Computed values

## orthorhombic WMo₃Se₆Te₂ (Imm2, no. 44), neutral tungsten on the tellurium site (W_{Te}), 24-atom supercell, elemental reference states
rVV10 results
formation energy: 4.5 eV

## tetragonal Ag₅Al (P4/mmm, no. 123), neutral silver vacancy (V_{Ag}) (site 3 of 3), 24-atom supercell, Ag-rich conditions
r²SCAN results
formation energy: 0.9 eV

## hexagonal Mn₄AlSnC₂ (P6̄m2, no. 187), neutral aluminum vacancy (V_{Al}), 32-atom supercell, elemental reference states
PBEsol results
remark: not the ground state
formation energy: 2.4 eV

## BaCa4Zn (P4/mmm), neutral H interstitial, 24-atom cell, from the pure elements
r²SCAN+SOC results
remark: doubtful: it includes the strain energy of another functional's geometry
formation energy: -0.8 eV

## monoclinic CuMnSeTe (Cm, no. 8), neutral selenium vacancy (V_{Se}), 32-atom supercell, elemental reference states
PET-OMat-S (machine-learned potential) results
formation energy: 3.1 eV

## rhombohedral Hf₆C₅ (R3̄m, no. 166), neutral carbon vacancy (V_{C}) (3-fold site), 33-atom supercell, C-rich conditions
PBEsol results
formation energy: 2.5 eV

## triclinic HgZnC₄N₄Se₄ (P1, no. 1), neutral selenium self-interstitial (Seᵢ), 28-atom supercell, elemental reference states
PET-OMat-S (machine-learned potential) results
formation energy: 0.9 eV

## cubic Ba₄Cu₃O₆Se (Im3̄m, no. 229), neutral oxygen self-interstitial (Oᵢ), 28-atom supercell, elemental reference states
SevenNet-l3i5 (machine-learned potential) results
formation energy: -0.6 eV

## Ba2Rh5Ge4 (Fmmm), neutral Rh-on-Ge antisite, 33-atom cell, from the pure elements
AM05 results
remark: doubtful: it includes the strain energy of another functional's geometry
formation energy: 2.2 eV

## Sr2Cu4SnGe3 (P-4m2), neutral Sn vacancy, 40-atom cell, from the pure elements
PBEsol results
formation energy: 1.4 eV

## CaCu11Si (P-1), neutral Cu vacancy (next to 8 Cu and 2 Si), 26-atom cell, from the pure elements
LDA results
remark: doubtful: it includes the strain energy of another functional's geometry
formation energy: 1.5 eV

## cubic TiRhCuAl (F4̄3m, no. 216), neutral aluminum on the titanium site (Al_{Ti}), 32-atom supercell, elemental reference states
r²SCAN+D3(BJ) results
formation energy: 0.2 eV

## cubic Ba₂TiNbO₆ (Fm3̄m, no. 225), neutral titanium self-interstitial (Tiᵢ), 40-atom supercell, elemental reference states
PBEsol results
formation energy: 4.8 eV

## BaIrZnIn (R3m), neutral Ba interstitial, 32-atom cell, from the pure elements
r²SCAN+rVV10 results
formation energy: 1.1 eV

## InAl5As5Sb (Cm), neutral In interstitial, 36-atom cell, from the pure elements
LDA results
remark: doubtful: it includes the strain energy of another functional's geometry
formation energy: 2.3 eV

## TaCuGe2 (P4/nmm), neutral B interstitial, 32-atom cell, from the pure elements
r²SCAN results
formation energy: 2.3 eV

## tetragonal LaRhSn₅ (P4/mmm, no. 123), neutral tin vacancy (V_{Sn}) (12-fold site), 28-atom supercell, elemental reference states
PBEsol results
remark: doubtful
formation energy: 0.6 eV

## orthorhombic Ba₂AuCu (Amm2, no. 38), neutral barium vacancy (V_{Ba}) (6-fold site), 24-atom supercell, elemental reference states
r²SCAN+D4 results
remark: doubtful: it includes the strain energy of another functional's geometry
formation energy: 1.7 eV

## triclinic Ca₂AgTeO₆ (P1, no. 1), neutral oxygen vacancy (V_{O}) (site 2 of 6), 30-atom supercell, elemental reference states
r²SCAN results
remark: doubtful: it includes the strain energy of another functional's geometry
formation energy: 0.4 eV

## monoclinic Sc₆Cu₂O (P2₁/c, no. 14), neutral scandium vacancy (V_{Sc}) (site 2 of 3), 36-atom supercell, elemental reference states
r²SCAN results
formation energy: 2.2 eV

## trigonal HfPt₂O₆ (P3̄1m, no. 162), neutral hafnium self-interstitial (Hfᵢ), 27-atom supercell, elemental reference states
OFR2 results
remark: doubtful: it includes the strain energy of another functional's geometry
formation energy: -2.9 eV

## Fr2GeAs2 (C2/c), neutral Ge interstitial, 30-atom cell, from the pure elements
HSE06 results
remark: doubtful: it includes the strain energy of another functional's geometry
formation energy: 1.9 eV

## monoclinic Ga₂Al₂N₃As (Cm, no. 8), neutral gallium vacancy (V_{Ga}) (site 4 of 4), 32-atom supercell, elemental reference states
r²SCAN results
formation energy: -0.1 eV

## trigonal KInW₂O₈ (P3̄m1, no. 164), neutral oxygen self-interstitial (Oᵢ), 36-atom supercell, elemental reference states
r²SCAN results
formation energy: 1.0 eV

## trigonal Mg₂ZnO₃ (P3̄m1, no. 164), neutral hydrogen interstitial defect (Hᵢ), 24-atom supercell, elemental reference states
MACE-MPA-0 (machine-learned potential) results
formation energy: 2.1 eV

## BaCuO2 (P4/mmm), neutral Ba vacancy, 32-atom cell, from the pure elements
LDA results
remark: doubtful: it includes the strain energy of another functional's geometry
formation energy: 8.2 eV

## rhombohedral Ba₃Au₄ (R3̄, no. 148), neutral gold vacancy (V_{Au}) (site 3 of 3), 28-atom supercell, Au-rich conditions
PBEsol results
formation energy: 0.9 eV

## tetragonal Ru₂CoNi₂Al₅ (P4mm, no. 99), neutral nickel vacancy (V_{Ni}) (14-fold site), 40-atom supercell, elemental reference states
PET-OMat-S (machine-learned potential) results
formation energy: 1.5 eV

## W3SnS7Se (P3m1), neutral S vacancy (site 3 of 7), 36-atom cell, from the pure elements
rVV10 results
remark: doubtful: the cells may differ in a second way, such as a distortion that only some of them made, so their differences needn't come from the stated change
formation energy: -1.1 eV

## Mo10Si5P (C2), neutral Mo vacancy (15-fold site), 32-atom cell, from the pure elements
PBEsol results
formation energy: 1.7 eV

## triclinic La₆Sn₂Te₃S (P1̄, no. 2), neutral hydrogen interstitial defect (Hᵢ), 36-atom supercell, elemental reference states
LDA results
remark: doubtful: it includes the strain energy of another functional's geometry
formation energy: -0.4 eV

## HfTiNi2Cu2In2 (P-4m2), neutral Ti-on-Hf antisite, 32-atom cell, from the pure elements
r²SCAN results
formation energy: 0.2 eV